Within r²SCAN+D3(BJ), ordered InP0.5Sb0.5(110) (I-42d) (8.8 Å thick layer) is found to have a γ_surf of 0.66 J m-2.

Within r²SCAN, a neutral vacant gallium site (site 2 of 4) in Ga4Al2AsSb5 (P1) (36-atom simulation cell) is found to have a mean outward relaxation of the nearest neighbours around the defect of -0.248 Å and a largest displacement of a host atom of 0.346 Å.

Within HSE06+D3(BJ), Hf2ZrTi2S10 (C2/m) is found to have a theoretical bandgap energy of 1.20 eV.

A neutral vacant zinc site (site 3 of 3) in Cd4Zn3Te7 (Imm2) (28-atom simulation cell) was studied in HSE (remark: doubtful: the moment doesn't fit the electron count, so bands are partly filled on this k-mesh), where its theoretical largest spacing between adjacent energy levels near the Fermi level equals 1.307 eV, its theoretical E_LUMO − E_HOMO equals 0.000 eV, its total spin magnetic moment of the cell equals 1.25 μ_B and its largest local spin magnetic moment μ_spin equals 0.189 μ_B.

Within r²SCAN, C substituting for N (site 5 of 7) in Hf5ZrVN7 (R3m) (4.76% C) is found to have an electronic DOS in a window of about ±0.4 eV centered on the Fermi energy of 0.350 states/eV per atom, a spin polarization P close to the Fermi level of 22.36 % and a largest local spin magnetic moment μ_spin of 1.818 μ_B.

SrSbO3 (R3) was studied in GGA-PBEsol (remark: doubtful), where its harmonic mean of the directional hole effective masses equals 4.938 m0.

V2CoNiSi2(11-20) (R-3m) (7.6 Å thick layer) was studied in PBEsol+DMFT, where its theoretical bandgap energy equals 0.00 eV.

Within r²SCAN+rVV10, the (10-10) surface of ZrNi3Zn2 (P-3m1) (10.8 Å film) is found to have a γ_surf of 2.18 J m-2.

Ni5CuAl4 (P4/mmm) was studied in MACE-MPA-0 (machine-learned potential), where its atomic volume equals 11.9 Å³/atom.

Within LDA, Ca2Cu2Sn(010) (C2/c) (11.2 Å thick layer) is found to have a workfunction of 3.50 eV.

ordered As2Te0.5S2.5 (Cm) was studied in rev-vdW-DF2, where its ΔEf equals -0.18 eV atom⁻¹.

Within HLE17, the (010) surface of NaC (Immm) (10.8 Å film) is found to have a theoretical Eg^dir of 4.445 eV.

Within TASK, the (11-20) surface of LiLuTe2 (P-3m1) (6.3 Å film) is found to have a valence band maximum below the vacuum level of 5.24 eV.

Within LDA, substitutional scandium on the titanium site in Ti3Sn (Pm-3m) (doped with 16.7% scandium) is found to have an electronic DOS in a window of about ±0.4 eV centered on the Fermi energy of 1.408 states/eV per atom.

Within HSE, a 2D sheet of AsP5 is found to have a theoretical largest spacing between adjacent energy levels near the Fermi level of 1.663 eV and a theoretical E_LUMO − E_HOMO of 1.663 eV.

Within GGA-PBEsol, RhCuSe4 (P2/m) is found to have a θD from the mean sound velocity of 264.4 K.